Compound  Functional  Remark  Computed Tauc gap [eV]  Refractive index at 633 nm
amorphous In₀.₅₈Ga₀.₂₈W₀.₁₄O₁.₇₁  r2SCAN with HSE06's shift  a learned potential made the glass  3.32  2.050